formula	space group	system	method	remark	hole eff. mass (directional harmonic avg.) [m_0]
O5SbTa	No. 1	P1 order with 67% unlike pairs	WC	doubtful	2.259